First-principles data

According to rev-vdW-DF2, CH3CH(CH2)CH3 adsorbed on the Al-terminated θ-CuAl2(001) surface (remark: this method missed its lab check) has a formation energy referenced to gas-phase CH4 and H2 of 1.97 eV.
According to B2GP-PLYP-D3(BJ)//ωB97X-D3(BJ), the gas-phase DEA reaction Ta(O)H + e⁻ → TaH + O⁻ (remark: not checked against measurements; includes a large, rough spin-orbit shift; a ground state's spin is unsure) has a thermochemical reaction threshold ΔE(0 K) of 6.80 eV.
At the DFT-LDA level, Ga-substituted wurtzite Al0.75Sc0.25N (16.7% cation-site substitution) ((0001) film, -1% epitaxial strain, one Al28Sc12Ga8N48 SQS supercell) (remark: the same calculation in r2SCAN+rVV10 missed its lab check) shows a thickness coupling coefficient kt² of 10.9 %.
According to HSE06-D3(BJ)//r²SCAN+rVV10, Mo(C6H6)2 adsorbed on a full inhibitor layer of (dimethylamino)trimethylsilane (bound by SiMe3(NMe2) + H* → SiC3H9* + C2H7N; 2.7 per nm²) on a-Al2O3 (7.2 OH/nm²) (1.11 nm² of surface per supercell) (remark: not checked against measurements; a structure isn't fully relaxed; one patch of a glass that a learned potential made; the slab has a lower form) has an adsorption energy for molecular (undissociated) adsorption, negative if favourable of -0.68 eV.
At the HSE06 hybrid DFT level, selenium atom replacing molybdenum in a free-standing 2H-MoSe2 monolayer (remark: may be a broken-symmetry spin state; such sites, shapes and spins missed their lab check) shows a total spin magnetisation (q = 0) of 0.0 Bohr magnetons and a total spin magnetisation (q = -2) of 0.0 Bohr magnetons.
At the ωB97M-V//ωB97X-D3(BJ) level, the gas-phase protolysis Si(CH3)3(N(CH3)2) + HCOOH → Si(CH3)2(N(CH3)2)(OCHO) + CH4 shows an enthalpy of reaction at 298 K of -121.4 kJ mol⁻¹, a ΔG_rxn (100 °C, 1 bar) of -110.0 kJ mol⁻¹, a ΔG_rxn (200 °C, 1 bar) of -106.7 kJ mol⁻¹, a ΔG_rxn (300 °C, 1 bar) of -103.4 kJ mol⁻¹ and a ΔG_rxn (400 °C, 1 bar) of -99.9 kJ mol⁻¹.
According to r²SCAN+rVV10, one HF molecule in glassy phosphosilicate network of composition Si32P4O74 with 0.125 P atoms per Si (saddle-point configuration at one model cell's migration bottleneck, inside a ring containing 8 Si, 1 P and 9 O, centre 2.24 Å from the nearest atom of the guest-free glass, minimum guest–host distance 1.51 Å (H–O)) (remark: the glass is a bond-switching model) has an overall charge on the molecule by Bader partitioning of -0.05 e, an intramolecular bond distance of 0.960 angstrom, a largest shift in position of a host atom of 0.34 angstrom and a strain energy of the glass network of 0.25 eV.
According to ωB97X-D3(BJ), gaseous Nb(NEt2)3⁺ (doublet, rearranged, cation of: tris(diethylamido)niobium) has a closest Nb-N distance of 1.910 angstrom.
According to r2SCAN meta-GGA, the N_O substitutional defect in an Ru(0001)/amorphous Al2O3/Ru(0001) metal-insulator-metal stack (3-fold Al-coordinated site in a-Al2O3, 8.4 Å from the electrode's outermost plane at interface 1, 10.5×10¹³ cm⁻²) (remark: one site in one model; includes a wider rearrangement of the stack; a lone defect's would differ; not checked against measurements) has a defect formation energy for electrons exchanged with the electrode Fermi level, with respect to N2 and O2 molecules of 3.37 eV.
According to r²SCAN+rVV10, ZrCl4 adsorbed on the clean Al(111) surface (associative (non-dissociative) adsorption at 0.91 nm⁻²) (remark: this method missed its lab check) has an adsorption energy (negative if bound) of -1.07 eV.
According to r²SCAN+rVV10, Cu/Ag(2 ML)/Mo(110) (single adatom, pseudomorphic film) (remark: the added element's arrangement is assumed) has a ΔEex (exchange with a surface atom) of -0.336 eV.
At the ωB97M-V//ωB97X-D3(BJ) level, the gas-phase dissociation 1-C4F8⁻ → C2F5⁻ + C2F3 (parent molecule: octafluoro-1-butene) (remark: not checked against measurements) shows an E_diss at 0 K of 3.08 eV.